Task: estimate the r²SCAN result for Al substituting for Ru at the Σ9 (221)[1-10] symmetric tilt grain boundary in CsCl-type RuAl (substituting on the most open Ru site, one antisite atom per 0.80 nm²) (remark: not checked against measurements).
Answer: segregation energy from a substitutional site in bulk RuAl (negative if bound) 0.33 eV

Q: What does r²SCAN give for P substituting for Ru at the coincidence interface of RuAl(110) with Ti-terminated TiN(111) (substituting for Ru 1.5 Å from the interface plane, one solute atom per 1.64 nm², matched at 13:21 surface cells, rotated by 11.3°, TiN strained by 1.7% and -1.2%) (remark: not checked against measurements; an idealized interface, with no sites tried inside the TiN; the solute has traded sites with a host atom; the solute relaxes over 1 Å off that site)?
A: The segregation energy from a substitutional site in bulk RuAl (negative if bound) is -0.89 eV.

Task: estimate the r²SCAN result for Cu substituting for Ru at the metastable form of the coincidence interface of RuAl(110) with O-terminated α-quartz SiO2(0001) (substituting on the most compressed Ru site, one solute atom per 1.26 nm², matched at 10:6 surface cells, rotated by 0°, SiO₂ strained by 1.1% and -1%) (remark: not checked against measurements; an idealized interface, with no sites tried inside the SiO2; the partner has distorted; the clean interface may be only metastable; the host has moments that may be an artifact; the interface was relaxed in a higher electronic state).
Answer: segregation energy from a substitutional site in bulk RuAl (negative if bound) 0.61 eV